Calculated properties

heavily thallium-doped 3C-SiC (F-43m) with 1.56% carbon-site substitution (7.6×10²⁰ cm⁻³), periodic neutral impurities, r2SCAN lattice of the undoped host, spin-orbit coupling neglected / LAK on r2SCAN geometries (remark: not checked against measurements) / calculated mean energy of the majority-spin Tl p level in the gap (above the valence band edge): 1.53 eV / calculated bottom of the majority-spin Tl p level in the gap (above the valence band edge): 1.18 eV / calculated top of the majority-spin Tl p level in the gap (above the valence band edge): 1.82 eV / filling of the majority-spin Tl p level in the gap: 100 % / share on Tl of the majority-spin Tl p level in the gap: 31 %
3C-SiC (space group F-43m) doped with 1.5×10²¹ cm⁻³ Tl occupying 3.12% of the C sites, periodic neutral impurities, r2SCAN lattice of the undoped host, spin-orbit coupling neglected / LAK on r2SCAN geometries (remark: not checked against measurements) / calculated mean energy of the majority-spin Tl p level in the gap (above the valence band edge): 1.66 eV / calculated bottom of the majority-spin Tl p level in the gap (above the valence band edge): 1.30 eV / calculated top of the majority-spin Tl p level in the gap (above the valence band edge): 1.95 eV / filling of the majority-spin Tl p level in the gap: 100 % / share on Tl of the majority-spin Tl p level in the gap: 31 %